Q: What does DFT (PBEsol) give for TlGaF$_{4}$ (thallium gallium fluoride) in #123?
A: The mean electron effective mass is 0.58 electron masses.

Task: estimate the MACE-MPA-0 (machine-learned potential) result for orthorhombic LaInO3 in Pnma.
Answer: formation energy -2.7 eV per atom

Task: estimate the r2SCAN meta-GGA result for Ba6 S2 Se3 Te1 in #12 ((001)-plane biaxial strain: -1%).
Answer: static dielectric constant 13

Task: estimate the DFT (PBEsol) result for Al4 N1 P2 Sb1 in #156 (cell parameters taken from Ga$_{4}$NP$_{2}$Sb).
Answer: lowest optical phonon at the zone centre (negative if imaginary) 45.21 cm⁻¹

Q: What does optPBE-vdW give for Mg$_{5}$ZnO$_{6}$ (magnesium zinc oxide) in #115 (pressure: 3 GPa)?
A: The volume is 14 Å³ per atom.

Task: estimate the r2SCAN meta-GGA result for MnTe in P42/mnm (remark: not the ground state).
Answer: largest spin moment on one atom 4.632 μB
Experiment gives MnTe (NiAs type, P63/mmc) an ordered moment of 5 μB (for Mn).

Q: What does PET-MAD-S 1.6 (machine-learned potential) give for Ti$_{2}$NbGe$_{6}$ (titanium niobium germanide) in #21?
A: The bulk modulus is 117 GPa.

Task: estimate the HSE06 hybrid DFT result for intermetallic SrLaZn$_{2}$Ga$_{2}$ in #164.
Answer: density of states within about 0.2 eV of the Fermi level 0.422 states/eV per atom

Q: What does PET-OMat-S (machine-learned potential) give for Ge1 Pb2 Si5 in #156 (remark: metallic, and in good metals electrons carry most of the heat; the lattice part leaves out scattering by electrons, so may be too high)?
A: The lowest optical phonon at the zone centre (negative if imaginary) is 29.30 cm⁻¹, the mean lattice thermal conductivity at 300 K is 11.81 W/(m K), the lattice thermal conductivity across the c axis at 300 K is 14.81 W/(m K), the lattice thermal conductivity along the c axis at 300 K is 5.812 W/(m K) and the mean lattice thermal conductivity at 300 K with a single isotope of each element is 12.42 W/(m K).

Q: What does HSE06 hybrid DFT give for In3Al2P3As2 in R3m (at 3 GPa)?
A: The volume is 24 Å³ per atom.

Q: What does r2SCAN meta-GGA give for intermetallic Zr$_{3}$Pd in #223?
A: The density is 7.700 g/cm³, the mean distance to the nearest neighbour is 2.817 Å, the lattice constant a is 5.473 Å and the mean distance from the Zr site to its 14 nearest neighbours is 3.180 Å.

Task: estimate the SCAN result for TiMnRhGe (titanium manganese rhodium germanide) in #216 (cell parameters taken from TiMnRhSn) (remark: doubtful).
Answer: largest spin moment on one atom 3.192 μB